rhombohedral Sb [R-3m], (10-11) surface, 7.2 Å film by PBE -> nearest-neighbor distance averaged over all atoms 2.969 Å, distance between the top and bottom atomic planes of the slab 5.235 Å, smallest interatomic separation 2.969 Å